Computed values

According to r2SCAN meta-GGA, Li5C18As in P-6m2 has a density of 2.15 g cm⁻³, an E_coh per atom of 6.27 eV/atom and a DOS at the Fermi level of 0.135 per eV per atom.
According to r²SCAN+rVV10, Na2ScIn3Te6 in R-3m has a density of 5.67 g cm⁻³, a ΔE vs. competing phases of 22 meV atom⁻¹ and a DOS at the Fermi level of 0.15 per eV per atom.
At the DFT (PBEsol) level, BaZn(BO3)F in P-6 shows a density of 4.96 g cm⁻³ and a ΔE vs. competing phases of 26 meV atom⁻¹.
At the r²SCAN+rVV10 level, Mg2PbAs2 in Pnma shows a density of 5.26 g cm⁻³, a ΔE vs. competing phases of 71 meV atom⁻¹ and an E_coh per atom of 3.05 eV/atom.
According to r2SCAN meta-GGA, Sc3TiRh4SbTe3 in P-43m has a density of 7.53 g cm⁻³, a ΔE vs. competing phases of 9 meV atom⁻¹ and an E_coh per atom of 5.10 eV/atom.
According to r2SCAN meta-GGA, Y3InC2 in Cmcm has a density of 5.13 g cm⁻³, a ΔE vs. competing phases of 105 meV atom⁻¹, an E_coh per atom of 5.50 eV/atom and a DOS at the Fermi level of 0.46 per eV per atom.
According to DFT (PBEsol), bismuth monosulfide (BiS) in Fm-3m has a density of 7.96 g cm⁻³, a ΔE vs. competing phases of 200 meV atom⁻¹ and a DOS at the Fermi level of 0.75 per eV per atom. Experimentally, BiS (phase not stated) has a density of 7.7 g/cm³.
According to r²SCAN+U, Zr2TiO3 in P-6 has a density of 6.37 g cm⁻³.
According to r2SCAN meta-GGA, BeGaNS in P3m1 has a density of 4.09 g cm⁻³, a ΔE vs. competing phases of 70 meV atom⁻¹ and an E_coh per atom of 4.48 eV/atom.
According to DFT (PBEsol), PaGe in Fm-3m has a density of 10.45 g cm⁻³, a ΔE vs. competing phases of 131 meV atom⁻¹ and a DOS at the Fermi level of 1.44 per eV per atom.
At the r2SCAN meta-GGA level, Mg2NiGa in P63/mmc shows a density of 4.47 g cm⁻³, a ΔE vs. competing phases of 27 meV atom⁻¹, an E_coh per atom of 2.98 eV/atom and a DOS at the Fermi level of 0.30 per eV per atom.
According to rev-vdW-DF2, W2Si3P6Se in P3m1 has a density of 5.26 g cm⁻³ and a ΔE vs. competing phases of 14 meV atom⁻¹.
According to r2SCAN meta-GGA, CsMo3Te3 in P63/m has a density of 6.26 g cm⁻³ and an E_coh per atom of 4.11 eV/atom.
According to r2SCAN meta-GGA, pyrite-type CdS2 has a density of 4.59 g cm⁻³ and an E_coh per atom of 2.82 eV/atom.
At the r2SCAN meta-GGA level, TiPtSi in F-43m shows a density of 8.92 g cm⁻³, a ΔE vs. competing phases of 9 meV atom⁻¹ and an E_coh per atom of 6.06 eV/atom.
According to r2SCAN meta-GGA, CaReB4 in Pbam has a density of 7.24 g cm⁻³, a ΔE vs. competing phases of -18 meV atom⁻¹ and an E_coh per atom of 6.18 eV/atom.